| Crystal | Space group | Case | Method | Mean density of states in a window of roughly ±0.4 eV centred on E_F [states/eV per atom] |
|---|---|---|---|---|
| monoclinic SSe3TaW | Pm | uniaxial [100] strain of +3% | DFT (PBE) | 0.322 |